Computed values

| Formula | Symmetry | Case | Method | Remark | Result |
|---|---|---|---|---|---|
| BaLaO₅Zr₂ | P4/mmm | - | MACE-MPA-0 (machine-learned potential) | - | second-order elastic constant C44 40.47 GPa; ν_VRH 0.315; longitudinal sound velocity v_l (polycrystalline) 5.668 km/s; shear sound speed (polycrystalline) 2.946 km/s; Θ_D (elastic) 391.4 K |
| Ir₃Pt₃V₂ | P6̄m2 | - | HSE12s | - | calculated E_g 0.0 eV |
| KSrI3 | Cmcm | - | HSE06 | - | calculated lowest direct band-gap energy E_dir 4.800 eV |
| OsSb₂ (osmium diantimonide) | Pnnm | - | PBEsol | - | G_VRH 94.55 GPa; Young's modulus (Voigt–Reuss–Hill average) 232.8 GPa; ν_VRH 0.231; longitudinal sound velocity v_l (polycrystalline) 4.895 km/s; shear sound speed (polycrystalline) 2.895 km/s |
| HfCo2Al | I4/mmm | - | PBEsol | - | density of states within about 0.4 eV of the Fermi energy 0.553 states/eV per atom; spin polarization near the Fermi level 30.02 %; largest atomic spin magnetic moment 0.558 Bohr magnetons |
| Ag₂CdSe₄Sn | Pm | - | HSE06 | - | average volume per atom 29 Å3/atom |
| ClH₂Se | P1 | P = 4 GPa | optB86b-vdW | - | average volume per atom 15 Å3/atom |
| Cd₂Pd₆V₃Zn | Cmmm | - | SevenNet-0 (machine-learned potential) | doubtful: it relaxed to a cell whose proportions differ from the given one's by over 8% | shear sound speed (polycrystalline) 2.182 km/s; Θ_D (elastic) 293.7 K |
| Au₃KNa₂Sb₂ | R3̄m | - | HSE06 | - | calculated E_g 0.5 eV |
| CuIr₂Zn | C2/m | - | PBEsol | - | average volume per atom 13 Å3/atom |
| AlH₃Rb₃Sb₃Sc₂ | R3 | - | r2SCAN+D3(BJ)-ATM | - | mean high-frequency relative permittivity 5.838; polarization-averaged long-wavelength refractive index 2.416 |
| HfN₄TiZr₂ | Pmm2 | - | r2SCAN | - | cell parameter a 3.120 angstrom; lattice parameter b 5.392 angstrom; unit-cell parameter c 5.394 angstrom; theoretical density 8.507 g/cm3; mean nearest-neighbour (NN) spacing 2.229 angstrom |